Computed values

initially clean, siloxane-terminated α-quartz SiO$_{2}$(0001) with 3.5 O/nm² replaced by Cl (2 Cl per O), removal of one surface atom as SiCl4(g), surface unit cell of 1.44 nm² by r2SCAN+rVV10 (remark: not checked against measurements; a rebuilt layer, which a real surface needn't reach; an upper bound) → minimum removal energy over the sites sampled, any ligands coming from the surface 4.79 eV
initially clean Cu(111) after adsorption of 4.6 Br atoms per nm², removal of one surface atom as Cu(g), surface unit cell of 0.66 nm² by RPBE//r2SCAN+rVV10 (remark: not checked against measurements; an upper bound) → minimum removal energy over the sites sampled, any ligands coming from the surface 3.34 eV
initially bare Si0.5Ge0.5(100), with buckled dimers (p(2×2)), after adsorbing 3.3 HCl per nm², removal of one surface atom as SiCl(g), surface unit cell of 1.23 nm² by r2SCAN+rVV10 (remark: not checked against measurements; an upper bound; one random arrangement of the alloy) → minimum removal energy over the sites sampled, any ligands coming from the surface 5.77 eV
H-terminated Si(100)-(2×1), one H per dimer atom, after substituting Br for 6.8 H per nm², removal of one surface atom as SiBr4(g), surface unit cell of 1.18 nm² by rev-vdW-DF2//r2SCAN+rVV10 (remark: not checked against measurements; an upper bound) → minimum removal energy over the sites sampled, any ligands coming from the surface 5.65 eV